DFT results

ligand substitution reaction [Cr(C$_{3}$H$_{4}$N$_{2}$)(H$_{2}$O)$_{5}$]³⁺ + C$_{3}$H$_{4}$N$_{2}$ → [Cr(C$_{3}$H$_{4}$N$_{2}$)$_{2}$(H$_{2}$O)$_{4}$]³⁺ + H$_{2}$O in water, ligand, in any protonation state: pyrazole by ωB97M-V/C-PCM//B3LYP-D4 with no outer waters (remark: the same calculation in ωB97M-V/SMD missed its lab check) -> base-10 logarithm of the binding constant K at 25 °C 5.7
binding of C$_{5}$H$_{7}$NO$_{4}$²⁻ to [Fe(H$_{2}$O)$_{6}$]³⁺ in water to give [Fe(C$_{5}$H$_{8}$NO$_{4}$)(OH)(H$_{2}$O)$_{3}$]⁺ and 2 H$_{2}$O, ligand, in any protonation state: L-glutamate by r2SCAN-D4/SMD//B3LYP-D4 with 12 explicit outer waters (remark: the same calculation in ωB97M-V/SMD missed its lab check; the method's mean absolute error on like measurements is 2.9 log units) -> base-10 logarithm of the binding constant K at 25 °C 14.0
ligand substitution reaction [Co(H$_{2}$O)$_{6}$]³⁺ + C$_{3}$H$_{4}$N$_{2}$ → [Co(C$_{3}$H$_{4}$N$_{2}$)(H$_{2}$O)$_{5}$]³⁺ + H$_{2}$O in water, ligand, in any protonation state: imidazole by ωB97M-V/SMD//B3LYP-D4 with no outer waters (remark: this method missed its lab check; the method's mean absolute error on like measurements is 9.3 log units; a species may have a lower form) -> base-10 logarithm of the binding constant K at 25 °C 10.6, standard reaction free energy ΔG° at 25 °C -60.2 kJ mol⁻¹
the aqueous equilibrium [Co(NO3)(H2O)5]²⁺ + NO3⁻ ⇌ [Co(NO3)2(H2O)4]⁺ + H2O, ligand, in any protonation state: nitrate by ωB97M-V/SMD//B3LYP-D4 with no outer waters (remark: this method missed its lab check; the method's mean absolute error on like measurements is 9.3 log units) -> base-10 logarithm of the binding constant K at 25 °C 3.5, standard reaction free energy ΔG° at 25 °C -19.9 kJ mol⁻¹
reaction [La(H$_{2}$PO$_{4}$)(H$_{2}$O)$_{8}$]²⁺ + H$_{2}$PO$_{4}$⁻ ⇌ [La(H$_{2}$PO$_{4}$)$_{2}$(H$_{2}$O)$_{7}$]⁺ + H$_{2}$O in aqueous solution, ligand, in any protonation state: phosphate by r2SCAN-D4/SMD//B3LYP-D4 with no outer waters (remark: the same calculation in ωB97M-V/SMD missed its lab check; the method's mean absolute error on like measurements is 10.1 log units) -> base-10 logarithm of the binding constant K at 25 °C 6.3
binding of C$_{2}$H$_{6}$O$_{7}$P$_{2}$²⁻ to [Mn(H$_{2}$O)$_{6}$]³⁺ in water to give [Mn(C$_{2}$H$_{6}$O$_{7}$P$_{2}$)(H$_{2}$O)$_{4}$]⁺ and 2 H$_{2}$O, ligand, in any protonation state: 1-hydroxyethane-1,1-diphosphonate by r2SCAN-D4/SMD//B3LYP-D4 with no outer waters (remark: the same calculation in ωB97M-V/SMD missed its lab check; the method's mean absolute error on like measurements is 10.1 log units) -> base-10 logarithm of the binding constant K at 25 °C 30.7
binding of C$_{4}$H$_{5}$NO$_{4}$²⁻ to [Ce(H$_{2}$O)$_{8}$]³⁺ in water to give [Ce(C$_{4}$H$_{5}$NO$_{4}$)(H$_{2}$O)$_{6}$]⁺ and 2 H$_{2}$O, ligand, in any protonation state: L-aspartate by ωB97M-V/C-PCM//B3LYP-D4 with no outer waters (remark: the same calculation in ωB97M-V/SMD missed its lab check) -> base-10 logarithm of the binding constant K at 25 °C 32.0
reaction [Ce(H$_{2}$PO$_{4}$)(H$_{2}$O)$_{7}$]²⁺ + H$_{2}$PO$_{4}$⁻ ⇌ [Ce(H$_{2}$PO$_{4}$)$_{2}$(H$_{2}$O)$_{6}$]⁺ + H$_{2}$O in aqueous solution, ligand, in any protonation state: phosphate by LC-ωPBE-D3(BJ)/SMD//B3LYP-D4 with no outer waters (remark: the same calculation in ωB97M-V/SMD missed its lab check; the method's mean absolute error on like measurements is 10.4 log units) -> base-10 logarithm of the binding constant K at 25 °C 9.1
aqueous equilibrium [Ce(H2O)8]³⁺ + C2F3O2⁻ ⇌ [Ce(C2F3O2)(H2O)8]²⁺, ligand, in any protonation state: trifluoroacetate by ωB97M-V/SMD//B3LYP-D4 with no outer waters (remark: this method missed its lab check; the method's mean absolute error on like measurements is 9.3 log units) -> base-10 logarithm of the binding constant K at 25 °C 2.3, standard reaction free energy ΔG° at 25 °C -13.2 kJ mol⁻¹
reaction [Cu(H$_{2}$O)$_{6}$]²⁺ + C$_{6}$H$_{5}$O$_{3}$⁻ ⇌ [Cu(C$_{6}$H$_{5}$O$_{3}$)(H$_{2}$O)$_{4}$]⁺ + 2 H$_{2}$O in aqueous solution, ligand, in any protonation state: maltolate by ωB97M-V/SMD//B3LYP-D4 with 12 explicit outer waters (remark: this method missed its lab check; the method's mean absolute error on like measurements is 2.5 log units) -> base-10 logarithm of the binding constant K at 25 °C 11.5, standard reaction free energy ΔG° at 25 °C -65.7 kJ mol⁻¹
stepwise complex formation reaction [InI(H$_{2}$O)$_{5}$]²⁺ + I⁻ ⇌ [InI$_{2}$(H$_{2}$O)$_{4}$]⁺ + H$_{2}$O in aqueous medium by LC-ωPBE-D3(BJ)/SMD//B3LYP-D4 with no outer waters (remark: the same calculation in ωB97M-V/SMD missed its lab check; the method's mean absolute error on like measurements is 10.4 log units) -> base-10 logarithm of the binding constant K at 25 °C 7.7
Ag(C$_{3}$H$_{4}$N$_{2}$)(OH)(aq) + C$_{3}$H$_{3}$N$_{2}$⁻ = Ag(C$_{3}$H$_{3}$N$_{2}$)$_{2}$⁻ + H$_{2}$O, ligand, in any protonation state: pyrazole by LC-ωPBE-D3(BJ)/SMD//B3LYP-D4 with no outer waters (remark: the same calculation in ωB97M-V/SMD missed its lab check; the method's mean absolute error on like measurements is 10.4 log units) -> base-10 logarithm of the binding constant K at 25 °C 9.9
reaction [Co(H$_{2}$O)$_{6}$]²⁺ + C$_{6}$H$_{12}$NO$_{4}$⁻ ⇌ [Co(C$_{6}$H$_{12}$NO$_{4}$)(H$_{2}$O)$_{2}$]⁺ + 4 H$_{2}$O in aqueous solution, ligand, in any protonation state: bicinate by PBE0-D3(BJ)/SMD//B3LYP-D4 with no outer waters (remark: the same calculation in ωB97M-V/SMD missed its lab check; the method's mean absolute error on like measurements is 10.0 log units) -> base-10 logarithm of the binding constant K at 25 °C 17.3